Calculated properties

At the transition-state theory on r2SCAN+rVV10 level, the etch step (*O)3SiF + HF(g) → (*O)2SiF2 + *OH (HF breaking the Si-O back bond; biaxially strained by -4%) on hydroxylated (101) face of α-cristobalite (SiO2) bearing 4.9 Q³ silanols per nm² (1.50 nm² surface cell) (remark: this method missed its lab check on barriers) shows a log10 of the rate of crossing the barrier in s⁻¹ (from the gas at 1 Torr, per free site, 250 °C) of -6.3, a log10 of the rate of crossing the barrier in s⁻¹ (from the gas at 1 Torr, per free site, 600 °C) of -2.7, a log10 of the rate constant of crossing the barrier in s⁻¹ (from the adsorbed state, 25 °C) of -14.0, a log10 of the rate constant of crossing the barrier in s⁻¹ (from the adsorbed state, 250 °C) of -2.7 and a log10 of the rate constant of crossing the barrier in s⁻¹ (from the adsorbed state, 600 °C) of 3.3.
At the transition-state theory on rev-vdW-DF2//r2SCAN+rVV10 level, the reaction Ge-H* + Si2Cl6 → Ge-Si(SiCl3)Cl2* + HCl (ligand exchange on a hydrogen-ended surface; SiCl3 = trichlorosilyl) on Ge(111):H with one H bonded to each outermost Ge (1.25 nm² surface cell) (remark: not checked against measurements) shows a log10 of the rate of crossing the barrier in s⁻¹ (from the gas at 1 Torr, per free site, 100 °C) of -20.7, a log10 of the rate of crossing the barrier in s⁻¹ (from the gas at 1 Torr, per free site, 200 °C) of -16.2, a log10 of the rate of crossing the barrier in s⁻¹ (from the gas at 1 Torr, per free site, 300 °C) of -13.2, a log10 of the rate of crossing the barrier in s⁻¹ (from the gas at 1 Torr, per free site, 400 °C) of -11.0, a log10 of the rate constant of crossing the barrier in s⁻¹ (from the adsorbed state, 100 °C) of -11.9 and a log10 of the rate constant of crossing the barrier in s⁻¹ (from the adsorbed state, 200 °C) of -6.6.
According to transition-state theory on r2SCAN+rVV10, the etch step (*Si)(*SiH)2Si• + CH3Cl(g) → (*Si)(*SiH)2SiCl + CH3(g) (the dangling bond taking Cl from CH3Cl) on Si(110) with a monolayer of H (one on each outermost Si atom) (1.25 nm² surface cell) (remark: this method missed its lab check on barriers; semilocal DFT tends to lower or remove radicals' barriers) has a log10 of the rate of crossing the barrier in s⁻¹ (from the gas at 1 Torr, per free site, 25 °C) of 2.2, a log10 of the rate of crossing the barrier in s⁻¹ (from the gas at 1 Torr, per free site, 250 °C) of 2.6, a log10 of the rate of crossing the barrier in s⁻¹ (from the gas at 1 Torr, per free site, 600 °C) of 3.1, a log10 of the rate constant of crossing the barrier in s⁻¹ (from the adsorbed state, 25 °C) of 9.0 and a log10 of the rate constant of crossing the barrier in s⁻¹ (from the adsorbed state, 250 °C) of 10.4.
At the transition-state theory on ωB97M-V//r2SCAN+rVV10 level, the etch step (*N)2(*NH)Si(NH2) + HCl(g) → (*N)2(*NH)SiCl + NH3(g) (HCl replacing NH2) on β-phase Si3N4(0001) with mixed surface termination, 6.0 NH2 plus 6.0 NH per nm² (1.50 nm² surface cell) (remark: r2SCAN+rVV10 missed its lab check on barriers; a higher saddle may lie on the way; the saddle covers only a later part of the step) shows a log10 of the rate of crossing the barrier in s⁻¹ (from the gas at 1 Torr, per free site, 250 °C) of -6.8, a log10 of the rate of crossing the barrier in s⁻¹ (from the gas at 1 Torr, per free site, 600 °C) of -3.0, a log10 of the rate constant of crossing the barrier in s⁻¹ (from the adsorbed state, 25 °C) of -17.3, a log10 of the rate constant of crossing the barrier in s⁻¹ (from the adsorbed state, 250 °C) of -4.3 and a log10 of the rate constant of crossing the barrier in s⁻¹ (from the adsorbed state, 600 °C) of 2.7.
At the transition-state theory on ωB97M-V//r2SCAN+rVV10 level, the reaction H2 → H* + H* (dissociative adsorption) on uncovered GaN(10-10) surface (0.99 nm² surface cell) (remark: r2SCAN+rVV10 missed its lab check on barriers) shows a log10 of the rate of crossing the barrier in s⁻¹ (from the gas at 1 Torr, per free site, 100 °C) of 2.1, a log10 of the rate of crossing the barrier in s⁻¹ (from the gas at 1 Torr, per free site, 200 °C) of 2.4, a log10 of the rate of crossing the barrier in s⁻¹ (from the gas at 1 Torr, per free site, 300 °C) of 2.5 and a log10 of the rate of crossing the barrier in s⁻¹ (from the gas at 1 Torr, per free site, 400 °C) of 2.7.
According to transition-state theory on HSE06-D3(BJ)//r2SCAN+rVV10, the reaction SiH4 → SiH3* + H* (dissociative adsorption) on bare α-Al2O3(0001) (1.37 nm² supercell) (remark: r2SCAN+rVV10 missed its lab check on barriers; other bonds change too) has a log10 of the rate of crossing the barrier in s⁻¹ (from the gas at 1 Torr, per free site, 200 °C) of 4.6, a log10 of the rate of crossing the barrier in s⁻¹ (from the gas at 1 Torr, per free site, 300 °C) of 4.2, a log10 of the rate of crossing the barrier in s⁻¹ (from the gas at 1 Torr, per free site, 400 °C) of 3.9, a log10 of the rate constant of crossing the barrier in s⁻¹ (from the adsorbed state, 100 °C) of 7.4, a log10 of the rate constant of crossing the barrier in s⁻¹ (from the adsorbed state, 200 °C) of 8.2 and a log10 of the rate constant of crossing the barrier in s⁻¹ (from the adsorbed state, 300 °C) of 8.8.